Computed values

Crystal, Symmetry, Case, Theory, Average volume per atom [Å³/atom]
AuCl, I41/amd, +1.5% biaxial strain in the (001) plane, r2SCAN, 26.2
CoCu3, C2/m, -, PBEsol, 11.1